Calculated properties

Q: What does PET-MAD-S 1.6 (machine-learned potential) give for AsGaIn2Sb2 in I-4m2, No. 119?
A: The shear modulus (Hill average) is 24.34 GPa, the Young's modulus (Hill average) is 62.47 GPa, the elastic constant C11 is 83.64 GPa, the elastic constant C12 is 21.33 GPa, the elastic constant C13 is 37.87 GPa and the elastic constant C33 is 70.79 GPa.

Task: estimate the PET-OMat-S (machine-learned potential) result for CuHfNiRh in Pmmm, No. 47.
Answer: shear modulus (Hill average) 85.69 GPa, Young's modulus (Hill average) 221.7 GPa, Poisson's ratio (Hill average) 0.293, longitudinal speed of sound in a polycrystal 4.962 km/s, transverse speed of sound in a polycrystal 2.682 km/s and elastic Debye temperature 369.2 K

Task: estimate the MACE-MPA-0 (machine-learned potential) result for Ga2SSe2 in I41md, No. 109.
Answer: shear modulus (Hill average) 11.17 GPa, Young's modulus (Hill average) 29.33 GPa, elastic constant C11 60.66 GPa, elastic constant C12 15.12 GPa, elastic constant C13 9.93 GPa and elastic constant C33 46.31 GPa

Task: estimate the PET-OMat-S (machine-learned potential) result for HfMoO6W in P312, No. 149.
Answer: shear modulus (Hill average) 87.16 GPa, Young's modulus (Hill average) 229.3 GPa, elastic constant C11 325.4 GPa, elastic constant C12 167.5 GPa, elastic constant C13 162.5 GPa and elastic constant C33 247.3 GPa

Task: estimate the PET-MAD-S 1.6 (machine-learned potential) result for MgScY2 in P4/mmm, No. 123.
Answer: shear modulus (Hill average) 14.33 GPa, Young's modulus (Hill average) 38.29 GPa, elastic constant C11 60.72 GPa, elastic constant C12 22.45 GPa, elastic constant C13 38.16 GPa and elastic constant C33 38.11 GPa

Q: What does SevenNet-0 (machine-learned potential) give for HgMg2SSe2 in P3m1, No. 156?
A: The shear modulus (Hill average) is 12.40 GPa, the Young's modulus (Hill average) is 33.99 GPa, the elastic constant C11 is 65.81 GPa, the elastic constant C12 is 34.39 GPa, the elastic constant C13 is 29.82 GPa and the elastic constant C33 is 74.74 GPa.

Q: What does GGA-PBEsol give for AgAl2ClO3 in Cm, No. 8?
A: The shear modulus (Hill average) is 18.57 GPa, the Young's modulus (Hill average) is 51.22 GPa, the Poisson's ratio (Hill average) is 0.379, the longitudinal speed of sound in a polycrystal is 4.866 km/s and the transverse speed of sound in a polycrystal is 2.146 km/s.

Task: estimate the GGA-PBEsol result for Ga3AlAs2Bi2 in Pmm2.
Answer: shear modulus (Hill average) 26.86 GPa, Young's modulus (Hill average) 68.91 GPa, Poisson's ratio (Hill average) 0.283, longitudinal speed of sound in a polycrystal 3.788 km/s, transverse speed of sound in a polycrystal 2.085 km/s and elastic Debye temperature 230.6 K

Task: estimate the rigid-ion Morse (force field) result for BaCa2O3 in Immm, No. 71.
Answer: shear modulus (Hill average) 34.79 GPa, Young's modulus (Hill average) 90.57 GPa, Poisson's ratio (Hill average) 0.302, longitudinal speed of sound in a polycrystal 5.316 km/s, transverse speed of sound in a polycrystal 2.833 km/s and elastic Debye temperature 366.9 K

Q: What does GGA-PBEsol give for Cu2S4SiSr in I-42m, No. 121?
A: The shear modulus (Hill average) is 21.71 GPa, the Young's modulus (Hill average) is 58.68 GPa, the elastic constant C11 is 118.3 GPa, the elastic constant C12 is 77.90 GPa and the elastic constant C13 is 58.39 GPa.

Q: What does GGA-PBEsol give for ordered PbS0.2Se0.8 in C2/m, No. 12?
A: The shear modulus (Hill average) is 30.62 GPa, the Young's modulus (Hill average) is 77.45 GPa, the Poisson's ratio (Hill average) is 0.265, the longitudinal speed of sound in a polycrystal is 3.405 km/s and the transverse speed of sound in a polycrystal is 1.926 km/s.

Task: estimate the rVV10 result for C2INO in P-1, No. 2.
Answer: shear modulus (Hill average) 3.52 GPa, Young's modulus (Hill average) 9.38 GPa and Poisson's ratio (Hill average) 0.333

Task: estimate the SevenNet-0 (machine-learned potential) result for GeMg3S4 in I-42m, No. 121 (remark: doubtful: the cell is unstable against strain in DFT).
Answer: shear modulus (Hill average) 4.63 GPa, Young's modulus (Hill average) 13.41 GPa, elastic constant C11 54.49 GPa, elastic constant C12 39.50 GPa, elastic constant C13 38.26 GPa and elastic constant C33 51.54 GPa

Q: What does SevenNet-0 (machine-learned potential) give for P4TaVW2 in C2, No. 5?
A: The shear modulus (Hill average) is 67.39 GPa, the Young's modulus (Hill average) is 181.4 GPa, the Poisson's ratio (Hill average) is 0.346, the longitudinal speed of sound in a polycrystal is 5.275 km/s, the transverse speed of sound in a polycrystal is 2.560 km/s and the elastic Debye temperature is 350.4 K.

Q: What does MACE-MPA-0 (machine-learned potential) give for ordered Mg0.4Zn0.6Se in I4/mmm, No. 139?
A: The shear modulus (Hill average) is 37.96 GPa, the Young's modulus (Hill average) is 95.81 GPa, the elastic constant C11 is 120.5 GPa, the elastic constant C12 is 39.37 GPa, the elastic constant C13 is 42.51 GPa and the elastic constant C33 is 113.7 GPa.

Q: What does SevenNet-l3i5 (machine-learned potential) give for C2TiV2 in R-3m, No. 166?
A: The shear modulus (Hill average) is 95.17 GPa, the Young's modulus (Hill average) is 233.9 GPa, the elastic constant C11 is 327.7 GPa, the elastic constant C12 is 90.52 GPa, the elastic constant C13 is 75.90 GPa and the elastic constant C33 is 195.6 GPa.

Task: estimate the GGA-PBEsol result for F6RaSn in R-3, No. 148.
Answer: shear modulus (Hill average) 21.84 GPa, Young's modulus (Hill average) 53.59 GPa, elastic constant C11 63.70 GPa, elastic constant C12 13.56 GPa and elastic constant C13 11.78 GPa

Q: What does PET-OMat-S (machine-learned potential) give for AlY4Zn in P4/mmm, No. 123?
A: The shear modulus (Hill average) is 26.04 GPa, the Young's modulus (Hill average) is 66.30 GPa, the elastic constant C11 is 73.31 GPa, the elastic constant C12 is 34.35 GPa, the elastic constant C13 is 40.70 GPa and the elastic constant C33 is 60.75 GPa.

Task: estimate the GGA-PBEsol result for F5KZr in Immm, No. 71.
Answer: shear modulus (Hill average) 12.12 GPa, Young's modulus (Hill average) 31.79 GPa, Poisson's ratio (Hill average) 0.311, longitudinal speed of sound in a polycrystal 4.092 km/s and transverse speed of sound in a polycrystal 2.143 km/s

Task: estimate the PET-OMat-S (machine-learned potential) result for AlC2Ti in P-6m2, No. 187.
Answer: shear modulus (Hill average) 75.20 GPa, Young's modulus (Hill average) 197.0 GPa, Poisson's ratio (Hill average) 0.310, longitudinal speed of sound in a polycrystal 8.861 km/s, transverse speed of sound in a polycrystal 4.649 km/s and elastic Debye temperature 680.0 K

Q: What does PET-OMat-S (machine-learned potential) give for La4Pt in P2/m, No. 10?
A: The shear modulus (Hill average) is 11.18 GPa, the Young's modulus (Hill average) is 29.63 GPa, the Poisson's ratio (Hill average) is 0.325, the longitudinal speed of sound in a polycrystal is 2.486 km/s, the transverse speed of sound in a polycrystal is 1.265 km/s and the elastic Debye temperature is 128.2 K.

Q: What does SevenNet-0 (machine-learned potential) give for Al5As3N2 in R3m, No. 160?
A: The shear modulus (Hill average) is 28.70 GPa, the Young's modulus (Hill average) is 77.70 GPa, the elastic constant C11 is 109.1 GPa, the elastic constant C12 is 64.68 GPa, the elastic constant C13 is 70.53 GPa and the elastic constant C33 is 196.8 GPa.

Task: estimate the GGA-PBEsol result for ordered Ga0.5Al0.5P0.75Sb0.25 in P3m1, No. 156.
Answer: shear modulus (Hill average) 38.04 GPa, Young's modulus (Hill average) 97.46 GPa, elastic constant C11 127.1 GPa, elastic constant C12 53.57 GPa, elastic constant C13 37.81 GPa and elastic constant C33 155.3 GPa

Task: estimate the PET-OMAD-S (machine-learned potential) result for SrMg2CuGa in I4mm.
Answer: shear modulus (Hill average) 15.68 GPa, Young's modulus (Hill average) 41.72 GPa, elastic constant C11 51.21 GPa, elastic constant C12 33.28 GPa, elastic constant C13 36.55 GPa and elastic constant C33 54.82 GPa

Task: estimate the GGA-PBEsol result for ordered In0.5Al0.25Ga0.25Te in P1, No. 1.
Answer: shear modulus (Hill average) 13.89 GPa, Young's modulus (Hill average) 34.58 GPa, Poisson's ratio (Hill average) 0.245, longitudinal speed of sound in a polycrystal 2.643 km/s, transverse speed of sound in a polycrystal 1.536 km/s and elastic Debye temperature 164.2 K

Task: estimate the EAM (force field) result for CuAl5 in P2/m.
Answer: shear modulus (Hill average) 35.66 GPa, Young's modulus (Hill average) 94.88 GPa, Poisson's ratio (Hill average) 0.331, longitudinal speed of sound in a polycrystal 6.378 km/s, transverse speed of sound in a polycrystal 3.209 km/s and elastic Debye temperature 426.4 K

Q: What does PET-MAD-S 1.6 (machine-learned potential) give for MgPdZn in Amm2?
A: The shear modulus (Hill average) is 35.80 GPa, the Young's modulus (Hill average) is 94.78 GPa, the Poisson's ratio (Hill average) is 0.324, the longitudinal speed of sound in a polycrystal is 4.405 km/s, the transverse speed of sound in a polycrystal is 2.248 km/s and the elastic Debye temperature is 301.9 K.

Task: estimate the PET-OMAD-S (machine-learned potential) result for Ge4MoV in C2/m, No. 12.
Answer: shear modulus (Hill average) 115.8 GPa, Young's modulus (Hill average) 277.6 GPa, Poisson's ratio (Hill average) 0.199, longitudinal speed of sound in a polycrystal 6.081 km/s, transverse speed of sound in a polycrystal 3.728 km/s and elastic Debye temperature 502.1 K

Task: estimate the PET-OMat-S (machine-learned potential) result for Ag2SSeSnTe in Cc, No. 9.
Answer: shear modulus (Hill average) 11.90 GPa, Young's modulus (Hill average) 32.49 GPa, highest zone-centre vibration of the computed cell 268.4 cm⁻¹, energy of mixing from Ag2SnSSe2 and Ag2SnSTe2 in the Cmc21 structure 2.102 meV/atom, Poisson's ratio (Hill average) 0.365 and longitudinal speed of sound in a polycrystal 3.208 km/s

Task: estimate the SevenNet-l3i5 (machine-learned potential) result for AgCaPd2Zn2 in P-3m1, No. 164.
Answer: shear modulus (Hill average) 19.70 GPa, Young's modulus (Hill average) 54.00 GPa, elastic constant C11 151.4 GPa, elastic constant C12 91.10 GPa, elastic constant C13 51.99 GPa and elastic constant C33 56.04 GPa

Q: What does SevenNet-l3i5 (machine-learned potential) give for AlAsS3Se in P1?
A: The shear modulus (Hill average) is 8.85 GPa, the Young's modulus (Hill average) is 21.12 GPa, the Poisson's ratio (Hill average) is 0.194, the longitudinal speed of sound in a polycrystal is 2.816 km/s, the transverse speed of sound in a polycrystal is 1.736 km/s and the elastic Debye temperature is 192.2 K.

Q: What does SevenNet-l3i5 (machine-learned potential) give for As3In5OS2 in Pmm2, No. 25?
A: The shear modulus (Hill average) is 12.95 GPa, the Young's modulus (Hill average) is 34.23 GPa, the highest zone-centre vibration of the computed cell is 637.7 cm⁻¹, the Poisson's ratio (Hill average) is 0.322, the longitudinal speed of sound in a polycrystal is 3.310 km/s and the transverse speed of sound in a polycrystal is 1.698 km/s.